DFT results

[MS-B86bl] monoclinic Sb6S4Te5 (No. 12): electron effective mass m* = 0.20 m0